Simulation summary

When BeZnS$_{2}$ [No. 160] is calculated with HSE06+D3(BJ), the calculated VBM–CBM gap is 3.83 eV.

When ordered Cd$_{0.2}$Hg$_{0.4}$Zn$_{0.4}$Te [No. 44] (+2.25% axial strain in the [100] direction) is calculated with r²SCAN, the volume is 32.8 Å³ per atom.

We ran PET-OMAD-S (machine-learned potential) on W$_{4}$N$_{3}$ [No. 139] (pressure: 2 GPa) and found that its volume is 10.8 Å³ per atom.

When Ge$_{2}$COS [No. 9] ((001)-plane biaxial strain: -0.75%) is calculated with MS2, the electron effective mass is 0.36 mₑ.

When ordered Ru$_{2}$Hf$_{0.5}$Ti$_{0.5}$Si$_{2}$ [No. 123] is calculated with PET-OMat-S (machine-learned potential) (remark: without LO-TO splitting), the ω$_{max}$(Γ) is 509 cm-1.

We ran r²SCAN on SrFe$_{2}$Ta$_{2}$O$_{9}$ [No. 36] and found that its maximum site-projected spin moment is 3.960 μ_B.

When TiSi (titanium monosilicide) [No. 65] ((010)-plane biaxial strain: +4.5%) is calculated with GGA-PBEsol, the min. optical phonon freq. at Γ (imag. as negative) is 211.3 cm-1.

We ran HSE06@PBE on soda niter (sodium nitrate) ((0001)-plane biaxial strain: +0.75%) and found that its calculated smallest valence-to-conduction band gap at the same k-point is 5.459 eV.

When Ag$_{5}$LiF$_{6}$ [No. 164] is calculated with SevenNet-0 (machine-learned potential) (remark: without LO-TO splitting), the ω$_{max}$(Γ) is 333 cm-1.

When CrBC [No. 166] is calculated with LDA, the density of states within about 0.2 eV of the Fermi energy is 0.691 states/eV per atom.

We ran PET-OMat-S (machine-learned potential) on AuNiO$_{2}$ [No. 115] and found that its isotropic shear modulus μ (Hill approximation) is 18.75 GPa, its VRH Young's modulus is 52.93 GPa, its elastic stiffness c11 is 147.0 GPa, its elastic stiffness c12 is 37.26 GPa, its elastic stiffness c13 is 83.42 GPa and its elastic stiffness c33 is 268.1 GPa.

When delta-AuSn [No. 194] (sheared by +3% between the [0001] and [11-20] axes) is calculated with GGA-PBE (remark: doubtful: the differences between the cells may be largely numerical noise or rounding; without LO-TO splitting), the ω$_{max}$(Γ) is 152 cm-1.

We ran LAK on Ga4P3Sb [Amm2] (+1% uniaxial strain along [100]) and found that its volume is 23.4 Å³ per atom.

When face-centered cubic nickel is calculated with r²SCAN, the magnetic moment is 0.72 μ_B/atom. Measurements on Ni (Fm-3m) find a saturation moment per atom of 0.616 μB (fcc, ground state, T = 0).

When TiPd$_{2}$Mg [No. 123] is calculated with r²SCAN, the mean Fermi speed is 3.694 10⁵ m/s.

When GeSi$_{2}$O$_{6}$ [No. 5] ((001)-plane biaxial strain: -2%) is calculated with GGA-PBE, the longest Ge bond length in the first coordination shell is 1.754 Å and the perpendicular strain ε$_{⊥}$ along the (001) normal is 0.747 %.